DFT results

According to DD-r2SCAN, Cu on Hf's site in HfSiO4 in I41/amd (net spin 1 μB at charge -2 and 0 μB at charge -3) (remark: such values missed their lab check) has a full width at half maximum of the emission band at 0 K for electron capture at charge -2 of 0.55 eV and a photoluminescence linewidth at 0 K for recombination of a valence-band hole with the defect in charge state -3 of 0.55 eV.
According to HISS, vanadium (V, which isn't a vacancy) on Ga's site in zinc-blende GaSb in F-43m (net spin 2 μB at charge 0 and 3 μB at charge -1) (remark: such values missed their lab check) has a full width at half maximum of the emission band at 0 K for electron capture at charge 0 of 0.09 eV and a photoluminescence linewidth at 0 K for recombination of a valence-band hole with the defect in charge state -1 of 0.09 eV.
At the HISS level, a defect pair of a gold substitutional and a bismuth substitutional in silicon-I (net spin moment: 3 μB for charge +1, 2 μB for charge 0, metastable defect configuration for charge 0) (remark: the spin is unsure; such values missed their lab check) shows a full width at half maximum of the emission band at 0 K for electron capture at charge +1 of 0.11 eV and a photoluminescence linewidth at 0 K for recombination of a valence-band hole with the defect in charge state 0 of 0.11 eV.
At the DD-r2SCAN level, oxygen-site carbon in hexagonal lanthanum oxide (net spin moment: 1 μB for charge +1, 2 μB for charge 0, metastable defect configuration for charge +1) (remark: one charge is never the lowest (negative U); a lower electronic state was found; the host also self-traps holes; such values missed their lab check) shows a photoluminescence linewidth at 0 K for recombination of a valence-band hole with the defect in charge state 0 of 0.41 eV.
According to HSE06, Pd on Al's site in wurtzite AlN in P63mc (net spin 2 μB at charge -1 and 1 μB at charge -2) (remark: such values missed their lab check) has a full width at half maximum of the emission band at 0 K for electron capture at charge -1 of 0.47 eV and a photoluminescence linewidth at 0 K for recombination of a valence-band hole with the defect in charge state -2 of 0.48 eV.
According to DD-r2SCAN, sulfur-site carbon in 2H-tungsten disulfide (spin state with total moment 0 μB for defect charge 0 and 1 μB for defect charge -1) (remark: such values missed their lab check) has a full width at half maximum of the emission band at 0 K for electron capture at charge 0 of 0.13 eV and a photoluminescence linewidth at 0 K for recombination of a valence-band hole with the defect in charge state -1 of 0.12 eV.
At the DD-r2SCAN level, a defect pair of oxygen-site fluorine and a gallium vacancy in β-gallium oxide (mean bond lengths 1.84 Å to the 4 O neighbours of the Ga site and 1.91 Å to the 3 Ga neighbours of the O site, net magnetization 2 μB at charge 0 and 1 μB at charge -1) (remark: such values missed their lab check) shows a full width at half maximum of the emission band at 0 K for electron capture at charge 0 of 0.70 eV.
At the DD-r2SCAN level, interstitial Mo in alpha-Al2O3 in R-3c (net spin 3 μB at charge +3 and 2 μB at charge +2) (remark: the same atoms are lower as another defect; such values missed their lab check) shows a full width at half maximum of the emission band at 0 K for electron capture at charge +3 of 0.77 eV and a photoluminescence linewidth at 0 K for recombination of a valence-band hole with the defect in charge state +2 of 0.75 eV.